Calculated properties

| crystal | space group | functional | distance to the next valence band [eV] |
|---|---|---|---|
| CaTi$_{2}$O$_{10}$P$_{2}$ | Fdd2 | r²SCAN | 0.34 |
| C11H9ClN2O4 | P-1 | r2SCAN+rVV10 | 0.20 |
| monoclinic AlLaGeO5 | C2/c, no. 15 | r²SCAN | 0.01 |
| AlN$_{2}$H$_{6}$Br$_{3}$ | C2/m | r2SCAN+rVV10 | 0.57 |
| AuLaS$_{2}$ | Pc | r2SCAN+rVV10 | 0.49 |
| Hg$_{2}$CaCs$_{2}$Se$_{4}$ | C2/m | r2SCAN+rVV10 | 0.00 |
| SrYAgTeSe2 | Cmcm | r2SCAN+rVV10 | 0.07 |
| Zn$_{2}$RbP$_{3}$O$_{10}$ | C2/c | r²SCAN | 0.00 |
| Ga2GeS | I-42d | r²SCAN | 0.00 |
| rhombohedral Sn$_{2}$K$_{2}$O$_{3}$ | R$\bar{3}$m | r²SCAN | 2.17 |
| Sc$_{2}$ErK$_{3}$Te$_{6}$ | C2/m | r2SCAN+rVV10 | 0.00 |
| InKP$_{2}$S$_{7}$ | C2 | r2SCAN+rVV10 | 0.19 |
| Sc$_{2}$SrF$_{8}$ | C2/m | r²SCAN | 0.28 |
| In$_{2}$SrS$_{4}$ | Cmcm | r²SCAN | 0.00 |
| Na2(H2SeO3)(SeO4)·H2O | Cmc21 | r²SCAN | 0.06 |
| TiS$_{2}$ | R$\bar{3}$m | r2SCAN+rVV10 | 0.00 |
| C$_{14}$H$_{18}$BrF$_{2}$NO$_{3}$ | P2$_{1}$ | r2SCAN+rVV10 | 0.00 |
| AuBiS$_{2}$ | P1 | r2SCAN+rVV10 | 0.46 |
| Tl$_{4}$SiS$_{4}$ | Cc | r2SCAN+rVV10 | 0.22 |
| SmNdTl$_{2}$Se$_{4}$ | P2/m | r2SCAN+rVV10 | 0.81 |
| Ac$_{2}$TlNaTe$_{4}$ | P2/m | r2SCAN+rVV10 | 0.70 |
| Ag$_{5}$CsTe$_{3}$ | P4$_{2}$/mnm | r2SCAN+rVV10 | 0.00 |
| K$_{3}$S$_{3}$O$_{11}$H | P2$_{1}$/c | r²SCAN | 0.00 |
| Ca2SiB2O7 | P-421m | r²SCAN | 0.00 |